Computed values

Sr4Bi3Te (#229), (211) slab / r²SCAN+rVV10 / surface energy 0.37 J/m2
V4NiB4 (C2/m), (31-1) surface, no spin / r2SCAN meta-GGA / surface energy 3.47 J/m2
NaPd3Hg5 (#39), (010) slab / r2SCAN meta-GGA / surface energy 0.54 J/m2
RbTeO3 (#15), (10-1) slab / r2SCAN meta-GGA / surface energy 0.32 J/m2